r²SCAN run on YPt4Au [F-43m, no. 216] finished: absorption cross section per unit volume of a small sphere in water from 400 to 700 nm = 12 μm²/μm³, absorption cross section per unit volume of a small sphere in water from 700 to 1350 nm = 5.2 μm²/μm³
r²SCAN run on BaMg3Au [P2_1/m, no. 11] finished: absorption cross section per unit volume of a small sphere in water from 400 to 700 nm = 22 μm²/μm³, absorption cross section per unit volume of a small sphere in water from 700 to 1350 nm = 4.3 μm²/μm³
r²SCAN+rVV10 run on BaCuTe2Se4 [I-42m, no. 121] finished: absorption cross section per unit volume of a small sphere in water from 400 to 700 nm = 19 μm²/μm³, absorption cross section per unit volume of a small sphere in water from 700 to 1350 nm = 7.0 μm²/μm³
r²SCAN run on NbPdSi [P2_1/m, no. 11] finished: absorption cross section per unit volume of a small sphere in water from 400 to 700 nm = 12 μm²/μm³, absorption cross section per unit volume of a small sphere in water from 700 to 1350 nm = 4.7 μm²/μm³
r²SCAN run on Ta2RuPt [I4/mmm, no. 139] finished: absorption cross section per unit volume of a small sphere in water from 400 to 700 nm = 9.9 μm²/μm³, absorption cross section per unit volume of a small sphere in water from 700 to 1350 nm = 6.2 μm²/μm³
r²SCAN run on Ta2Cu [I4/mcm, no. 140] finished: absorption cross section per unit volume of a small sphere in water from 400 to 700 nm = 14 μm²/μm³, absorption cross section per unit volume of a small sphere in water from 700 to 1350 nm = 4.3 μm²/μm³
r²SCAN run on discandium carbide (Sc2C) [R-3m, no. 166] finished: absorption cross section per unit volume of a small sphere in water from 400 to 700 nm = 19 μm²/μm³, absorption cross section per unit volume of a small sphere in water from 700 to 1350 nm = 7.3 μm²/μm³
r²SCAN run on YScSi2 [Amm2] finished: absorption cross section per unit volume of a small sphere in water from 400 to 700 nm = 12 μm²/μm³, absorption cross section per unit volume of a small sphere in water from 700 to 1350 nm = 7.4 μm²/μm³
r²SCAN run on Ti2ZnN [R-3m, no. 166] finished: absorption cross section per unit volume of a small sphere in water from 400 to 700 nm = 16 μm²/μm³, absorption cross section per unit volume of a small sphere in water from 700 to 1350 nm = 4.5 μm²/μm³
r²SCAN run on Y2Ni2Ir [C2/c] finished: absorption cross section per unit volume of a small sphere in water from 400 to 700 nm = 14 μm²/μm³, absorption cross section per unit volume of a small sphere in water from 700 to 1350 nm = 4.7 μm²/μm³
r²SCAN run on PdAuBi [I4mm, no. 107] finished: absorption cross section per unit volume of a small sphere in water from 400 to 700 nm = 14 μm²/μm³, absorption cross section per unit volume of a small sphere in water from 700 to 1350 nm = 5.5 μm²/μm³
r²SCAN run on La2Rh4SnP3 [P-4m2, no. 115] finished: absorption cross section per unit volume of a small sphere in water from 400 to 700 nm = 17 μm²/μm³, absorption cross section per unit volume of a small sphere in water from 700 to 1350 nm = 6.4 μm²/μm³